linear response in r2SCAN run on TcRu2Si2 (I4mm, #107) finished: electron-phonon coupling λ = 0.67
r2SCAN, of the electrons alone, at long wavelengths run on Li5NCl2 (R-3m, #166) finished: refractive index = 1.839, birefringence = 0.022